formula	case	theory	remark	result
amorphous InGaZnO_x (In/Ga/Zn molar ratio 1/3/2)	O atom (bonded to 2 Ga and 1 Zn; 2.63 Å from the defect) at an O vacancy holding one H (charge -1; as H on metal; the missing O was bonded to 1 In, 1 Ga and 2 Zn; nearest metals Ga at 1.5 Å, Zn at 1.9 Å, Zn at 2.6 Å, In at 2.7 Å and Ga at 3.6 Å)	DFT (r2SCAN)	such values missed their lab check; a learned potential made the glass; it may ionize in a larger cell; metals trap two of the electrons, and in HSE06 such forms are almost never as stable as charge +1	quadrupole coupling C_Q of ¹⁷O 4.96 MHz; field-gradient asymmetry η 0.35
amorphous In-Ga-Zn oxide (In:Ga:Zn = 2:1:1)	O atom (bonded to 4 In; 3.77 Å from the defect) at interstitial H (charge -1; as a hydroxyl; nearest metals Ga at 2.4 Å, Ga at 2.7 Å, In at 2.7 Å, Ga at 2.8 Å and Ga at 3.1 Å)	HSE06 on r2SCAN geometries	such values missed their lab check; a learned potential made the glass; the structure isn't a minimum in HSE06; it may ionize in a larger cell; metals trap two of the electrons, and in HSE06 such forms are almost never as stable as charge +1	quadrupole coupling C_Q of ¹⁷O -2.36 MHz
amorphous Ga-Zn oxide (Ga:Zn = 2:1)	O atom (bonded to 2 Ga and 1 Zn; 3.43 Å from the defect) at an O vacancy holding one H (charge -1; as H on metal; the missing O was bonded to 3 Ga; nearest metals Ga at 1.9 Å, Ga at 1.9 Å, Ga at 2.3 Å, Zn at 3.2 Å and Ga at 3.3 Å)	HSE06 on r2SCAN geometries	such values missed their lab check; a learned potential made the glass; metals trap two of the electrons, and in HSE06 such forms are almost never as stable as charge +1	quadrupole coupling C_Q of ¹⁷O 6.23 MHz
amorphous oxide of Ga and Zn in the atomic ratio 1:2	O atom (bonded to 1 Ga and 3 Zn at 1.85 to 2.17 Å), defect-free, quenched sample 2	HSE06 on r2SCAN geometries	such values missed their lab check; a learned potential made the glass	quadrupole coupling C_Q of ¹⁷O 2.48 MHz
amorphous InGaZnO4 quenched at 3 K/ps	O atom (of a hydroxyl; neighbours Zn at 1.97 Å (which has 4 O), In at 2.12 Å (6 O); H at 0.971 Å; 0.97 Å from the defect) at interstitial H (charge +1; as a hydroxyl; nearest metals Zn at 2.4 Å, In at 2.7 Å, Zn at 2.9 Å, Ga at 3.0 Å and Zn at 3.0 Å)	HSE06 on r2SCAN geometries	such values missed their lab check; a learned potential made the glass; includes a lasting rearrangement of the glass; the sign means little, as η is near 1	quadrupole coupling C_Q of ¹⁷O 6.80 MHz; field-gradient asymmetry η 0.85
amorphous InGaZnO_x (In/Ga/Zn molar ratio 4/2/3)	O atom (of a hydroxyl; neighbours Zn at 2.02 Å (which has 5 O), Zn at 2.03 Å (4 O), In at 2.45 Å (6 O); H at 0.973 Å; 0.97 Å from the defect) at interstitial H (charge +1; as a hydroxyl; nearest metals Zn at 2.4 Å, In at 2.5 Å, Zn at 2.5 Å, In at 2.6 Å and In at 2.6 Å)	LAK on r2SCAN geometries	such values missed their lab check; a learned potential made the glass	quadrupole coupling C_Q of ¹⁷O -6.68 MHz; field-gradient asymmetry η 0.39
amorphous In-Zn oxide (In:Zn = 5:1)	O atom (bonded to 2 In and 1 Zn; 2.61 Å from the defect) at interstitial H (charge -1; as H on metal; nearest metals In at 1.9 Å, In at 1.9 Å, Zn at 2.8 Å, Zn at 2.9 Å and In at 3.1 Å)	LAK on r2SCAN geometries	such values missed their lab check; a learned potential made the glass; usually not the lowest form at this charge; includes a lasting rearrangement of the glass	quadrupole coupling C_Q of ¹⁷O 4.94 MHz
amorphous oxide of In and Zn in the atomic ratio 1:1	O atom (bonded to 3 In and 1 Zn; 2.63 Å from the defect) at interstitial H (charge -1; as H on metal; nearest metals In at 1.8 Å, Zn at 1.9 Å, In at 2.5 Å, In at 2.8 Å and Zn at 2.8 Å)	DFT (r2SCAN)	such values missed their lab check; a learned potential made the glass; usually not the lowest form at this charge	quadrupole coupling C_Q of ¹⁷O -1.92 MHz; field-gradient asymmetry η 0.27
amorphous In-Ga-Zn oxide (In:Ga:Zn = 2:2:1)	O atom (bonded to 2 Ga; to 2 Ga and 1 Zn without the defect; 1.34 Å from the defect) at interstitial H (charge -1; as a hydroxyl; nearest metals Zn at 2.3 Å, Ga at 2.4 Å, Ga at 2.4 Å, In at 2.8 Å and In at 2.9 Å)	LAK on r2SCAN geometries	such values missed their lab check; a learned potential made the glass; it may ionize in a larger cell; metals trap two of the electrons, and in HSE06 such forms are almost never as stable as charge +1	quadrupole coupling C_Q of ¹⁷O -5.71 MHz
amorphous In-Ga-Zn oxide (In:Ga:Zn = 5:1:6)	O atom (bonded to 2 In and 2 Zn; 3.09 Å from the defect) at an O vacancy (charge 0; the missing O was bonded to 2 In and 2 Zn; nearest metals In at 1.4 Å, Zn at 2.2 Å, Zn at 2.6 Å, Zn at 2.6 Å and In at 2.7 Å)	DFT (r2SCAN)	such values missed their lab check; a learned potential made the glass	quadrupole coupling C_Q of ¹⁷O 2.83 MHz; field-gradient asymmetry η 0.32
amorphous InGaZnO_x (In/Ga/Zn molar ratio 10/1/1)	O atom (bonded to 2 In and 1 Ga at 1.86 to 2.32 Å), defect-free, quenched sample 4	r2SCAN with semicore states	such values missed their lab check; a learned potential made the glass	quadrupole coupling C_Q of ¹⁷O 4.77 MHz
amorphous In-Ga-Zn oxide (In:Ga:Zn = 3:1:2)	O atom (bonded to 2 In and 1 Zn; 3.22 Å from the defect) at an O vacancy (charge 0; the missing O was bonded to 3 In; nearest metals In at 1.8 Å, In at 1.8 Å, In at 2.1 Å, Ga at 3.6 Å and Zn at 3.7 Å)	DFT (r2SCAN)	such values missed their lab check; a learned potential made the glass	quadrupole coupling C_Q of ¹⁷O 3.46 MHz; field-gradient asymmetry η 0.43
amorphous oxide of In and Ga in the atomic ratio 1:5	O atom (bonded to 3 Ga; 2.51 Å from the defect) at an O vacancy holding two H (charge 0; as two H on metals; the missing O was bonded to 1 In and 3 Ga; nearest metals Ga at 2.1 Å, Ga at 2.1 Å, In at 2.3 Å, Ga at 2.8 Å and In at 3.5 Å)	LAK on r2SCAN geometries	such values missed their lab check; a learned potential made the glass	quadrupole coupling C_Q of ¹⁷O 4.63 MHz
amorphous InGaZnO_x (In/Ga/Zn molar ratio 3/2/1)	O atom (bonded to 2 In and 1 Ga; 3.18 Å from the defect) at an O vacancy (charge +2; the missing O was bonded to 2 In and 1 Ga; nearest metals In at 2.2 Å, Ga at 2.3 Å, In at 2.6 Å, In at 3.0 Å and Ga at 3.4 Å)	DFT (r2SCAN)	such values missed their lab check; a learned potential made the glass	quadrupole coupling C_Q of ¹⁷O 4.18 MHz; field-gradient asymmetry η 0.64
amorphous oxide of In and Zn in the atomic ratio 1:3	O atom (bonded to 1 In and 3 Zn at 1.95 to 2.21 Å), defect-free, quenched sample 2	DFT (r2SCAN)	such values missed their lab check; a learned potential made the glass	quadrupole coupling C_Q of ¹⁷O -2.16 MHz; field-gradient asymmetry η 0.70
amorphous InGaZnO_x (In/Ga/Zn molar ratio 1/3/6)	O atom (bonded to 2 Ga and 1 Zn; 3.44 Å from the defect) at an O vacancy holding one H (charge -1; as H on metal; the missing O was bonded to 1 In and 2 Zn; nearest metals Zn at 1.8 Å, In at 2.1 Å, Zn at 2.8 Å, Zn at 2.8 Å and Zn at 3.0 Å)	DFT (r2SCAN)	such values missed their lab check; a learned potential made the glass; it may ionize in a larger cell; metals trap two of the electrons, and in HSE06 such forms are almost never as stable as charge +1	quadrupole coupling C_Q of ¹⁷O 5.06 MHz; field-gradient asymmetry η 0.76
amorphous oxide of In and Ga in the atomic ratio 3:1	O atom (bonded to 3 In and 1 Ga at 1.87 to 2.56 Å), defect-free, quenched sample 2	HSE06 on r2SCAN geometries	such values missed their lab check; a learned potential made the glass	quadrupole coupling C_Q of ¹⁷O 3.48 MHz
amorphous InGaZnO_x (In/Ga/Zn molar ratio 1/1/4)	O atom (bonded to 1 In and 3 Zn; 3.81 Å from the defect) at an O vacancy (charge 0; the missing O was bonded to 4 Zn; nearest metals Zn at 1.7 Å, Zn at 1.9 Å, Zn at 1.9 Å, Zn at 3.0 Å and In at 3.4 Å)	LAK on r2SCAN geometries	such values missed their lab check; a learned potential made the glass	quadrupole coupling C_Q of ¹⁷O -2.75 MHz
amorphous In-Ga oxide (In:Ga = 1:1)	O atom (bonded to 2 In and 1 Ga; 3.10 Å from the defect) at interstitial H (charge -1; as H on metal; nearest metals Ga at 1.6 Å, In at 1.9 Å, Ga at 2.7 Å, In at 2.9 Å and Ga at 3.0 Å)	HSE06 on r2SCAN geometries	such values missed their lab check; a learned potential made the glass; usually not the lowest form at this charge	quadrupole coupling C_Q of ¹⁷O 5.14 MHz
amorphous oxide of In and Zn in the atomic ratio 2:1	O atom (bonded to 2 In and 1 Zn; 3.52 Å from the defect) at an O vacancy (charge +2; the missing O was bonded to 4 In; nearest metals In at 2.0 Å, In at 2.1 Å, In at 2.3 Å, In at 2.6 Å and In at 3.4 Å)	DFT (r2SCAN)	such values missed their lab check; a learned potential made the glass	quadrupole coupling C_Q of ¹⁷O 5.04 MHz; field-gradient asymmetry η 0.14
amorphous InGaZnO_x (In/Ga/Zn molar ratio 2/1/2)	O atom (bonded to 2 In and 1 Ga; 3.41 Å from the defect) at an O vacancy (charge +2; the missing O was bonded to 2 In and 1 Zn; nearest metals In at 2.3 Å, In at 2.4 Å, Zn at 2.8 Å, In at 2.8 Å and In at 3.1 Å)	HSE06 on r2SCAN geometries	such values missed their lab check; a learned potential made the glass	quadrupole coupling C_Q of ¹⁷O 4.68 MHz
amorphous oxide of In and Zn in the atomic ratio 1:5	O atom (bonded to 4 Zn at 1.92 to 2.06 Å) (the lower in coupling of 2 such), defect-free, quenched sample 1	r2SCAN with semicore states	such values missed their lab check; a learned potential made the glass	quadrupole coupling C_Q of ¹⁷O -1.98 MHz
amorphous InGaZnO_x (In/Ga/Zn molar ratio 1/2/1)	O atom (bonded to 1 In, 1 Ga and 2 Zn; 2.77 Å from the defect) at interstitial H (charge -1; as H on metal; nearest metals Ga at 1.7 Å, Zn at 1.7 Å, Ga at 2.5 Å, Zn at 2.7 Å and Ga at 3.0 Å)	DFT (r2SCAN)	such values missed their lab check; a learned potential made the glass; usually not the lowest form at this charge; includes a lasting rearrangement of the glass	quadrupole coupling C_Q of ¹⁷O -2.45 MHz; field-gradient asymmetry η 0.76
a-In2O3	O atom (bonded to 4 In at 2.07 to 2.31 Å), defect-free, quenched sample 2	r2SCAN with semicore states	such values missed their lab check; a learned potential made the glass	quadrupole coupling C_Q of ¹⁷O -2.83 MHz